DFT results

formula & space group & system & theory & remark & result \\
\hline
RuAl & #123 & point defect Ru$_{Al}^{0}$, 32-atom supercell at -2.4% (001) epitaxial strain & AM05 & - & density of states within about 0.4 eV of the Fermi level 0.789 states/eV per atom \\
Fe$_{2}$Co$_{3}$Ni$_{3}$ & #115 & point defect Pd$_{Ni}$ (next to 4 Co, 4 Fe and 4 Ni), 8.33% Pd doping & GGA-PBE & - & density of states within about 0.4 eV of the Fermi level 0.876 states/eV per atom; spin polarisation near the Fermi level -54.03 %; net spin moment of the cell 47.9 μB; largest spin moment on one atom 2.791 μB \\
ordered Sr$_{0.5}$Ca$_{0.5}$Si$_{2}$ & #13 & - & SCAN & doubtful & density of states within about 0.4 eV of the Fermi level 0.261 states/eV per atom \\
ordered Hf$_{0.5}$Ti$_{0.5}$H$_{2}$ & #166 & point defect Fe$_{Ti}$, 1/4 substitution & GGA-PBE & - & density of states within about 0.4 eV of the Fermi level 0.413 states/eV per atom \\
TiHf$_{2}$C$_{2}$N & #107 & - & GGA-PBEsol & - & density of states within about 0.4 eV of the Fermi level 0.238 states/eV per atom \\
Si$_{2}$CGe & #186 & - & PBE+D3 & - & density of states within about 0.4 eV of the Fermi level 0.183 states/eV per atom \\
Rh$_{3}$Co$_{7}$Ru$_{2}$ & #150 & - & GGA-PBE & - & density of states within about 0.4 eV of the Fermi level 1.353 states/eV per atom; spin polarisation near the Fermi level 3.53 %; largest spin moment on one atom 1.427 μB \\
TaNbMoWSe8 & Pmm2 & - & rev-vdW-DF2 & - & density of states within about 0.4 eV of the Fermi level 0.381 states/eV per atom; energy of mixing from TaNbW2Se8 and TaNbMo2Se8 in the Pmm2 structure -0.984 meV/atom \\
PbGe$_{7}$ & #156 & point defect V$_{Pb}^{0}$, 32 atoms per supercell & GGA-PBE & - & density of states within about 0.4 eV of the Fermi level 0.286 states/eV per atom \\
ordered Ta$_{0.75}$Nb$_{0.25}$C & #187 & - & GGA-PBE & - & density of states within about 0.4 eV of the Fermi level 0.398 states/eV per atom \\
Ta2WVP4 & P3m1 & - & GGA-PBE & - & density of states within about 0.4 eV of the Fermi level 0.316 states/eV per atom \\
Ge$_{2}$PbC$_{3}$ & #156 & point defect V$_{C}^{0}$ (site 2 of 3), 24 atoms per supercell & TPSS & - & density of states within about 0.4 eV of the Fermi level 0.210 states/eV per atom \\
cubic LuH$_{2}$ & - & point defect C$_{i}^{0}$, 24 atoms per supercell & DFT-LDA & - & density of states within about 0.4 eV of the Fermi level 0.129 states/eV per atom \\
NiAs-type SnCu & P63/mmc & neutral Sn-on-Cu antisite, 32-atom cell & r²SCAN & - & density of states within about 0.4 eV of the Fermi level 0.355 states/eV per atom \\
Ti$_{3}$Rh$_{5}$ & #55 & point defect Hf$_{Ti}$ (12-fold site), 8.33% Hf doping & GGA-PBE & - & density of states within about 0.4 eV of the Fermi level 0.534 states/eV per atom \\
TaMoS$_{4}$ & #187 & point defect W$_{Mo}$, +1% biaxial strain in the (0001) plane, 1/4 doping & r2SCAN+rVV10 & - & density of states within about 0.4 eV of the Fermi level 0.321 states/eV per atom \\
Ti$_{2}$IrPdSi$_{4}$ & #6 & point defect Si$_{i}^{0}$, 32 atoms per supercell & r²SCAN & - & density of states within about 0.4 eV of the Fermi level 0.489 states/eV per atom \\
ordered Hf$_{0.6}$Zr$_{0.4}$N & #12 & point defect V$_{Zr}^{0}$, 30 atoms per supercell & rev-vdW-DF2 & - & density of states within about 0.4 eV of the Fermi level 0.260 states/eV per atom \\
ZrSnTe$_{4}$ & #10 & point defect Te$_{Sn}^{0}$, 24 atoms per supercell & r²SCAN & - & density of states within about 0.4 eV of the Fermi level 0.411 states/eV per atom \\
TiMoN$_{2}$ & #164 & - & GGA-PBEsol & - & density of states within about 0.4 eV of the Fermi level 0.340 states/eV per atom \\
Mn$_{2}$SbBi & #187 & - & GGA-PBE & - & density of states within about 0.4 eV of the Fermi level 0.563 states/eV per atom; spin polarisation near the Fermi level -8.29 %; largest spin moment on one atom 3.467 μB \\
Cr$_{3}$Si & #223 & point defect Al$_{Si}$, 1/8 substitution & TPSS & - & density of states within about 0.4 eV of the Fermi level 0.703 states/eV per atom \\
TiMoCo$_{6}$ & #187 & point defect V$_{Co}^{0}$ (site 1 of 2), 24 atoms per supercell & GGA-PBEsol & - & density of states within about 0.4 eV of the Fermi level 1.202 states/eV per atom \\
Co$_{2}$CuAuIn$_{3}$Al$_{3}$ & #6 & - & revPBE & - & density of states within about 0.4 eV of the Fermi level 0.414 states/eV per atom; energy of mixing from Co2Au2In3Al3 and Co2Cu2In3Al3 in the Pm structure 20.97 meV/atom \\